Simulation summary

| Compound | Symmetry | System | Theory | Remark | Result |
|---|---|---|---|---|---|
| Ba$_{2}$TiMnO$_{6}$ | No. 123 | - | PBE | not the ground state | E$_{f}$ -2.61 eV atom⁻¹ |
| germanium selenide | - | sheet, +1% biaxial strain in its plane | PBE | doubtful | electron affinity (EA) 3.29 eV |
| ZnCdO$_{2}$ | No. 123 | - | PBEsol | - | crystallographic density D$_{x}$ 7.577 g cm⁻³; mean NN distance 2.253 angstrom; cell length a 3.194 angstrom; lattice parameter c 4.507 angstrom; average Zn-site bond length (6 nearest neighbors) 2.257 angstrom |
| Mg$_{3}$ZnO$_{4}$ | No. 221 | at 5 GPa | PBEsol | - | cell length a 4.189 angstrom; crystallographic density D$_{x}$ 4.571 g cm⁻³; mean NN distance 2.094 angstrom; shortest O nearest-neighbour distance 2.094 angstrom; first-shell O bond distance (max.) 2.094 angstrom; relative volume change -2.777 % |